Simulation summary

At the transition-state theory on RPBE with r2SCAN+rVV10's prefactor level, an isolated Cu adatom on Al(111) with 25% Mg in the top layer (remark: not checked against measurements; the added element's arrangement is assumed) shows a surface-diffusion hop rate per path, lowest-barrier direction, 25 °C of 3600 s⁻¹, a surface-diffusion hop rate per path, lowest-barrier direction, 100 °C of 230000 s⁻¹, a surface-diffusion hop rate per path, lowest-barrier direction, 250 °C of 2.7e+07 s⁻¹ and a surface-diffusion hop rate per path, lowest-barrier direction, 400 °C of 3.8e+08 s⁻¹.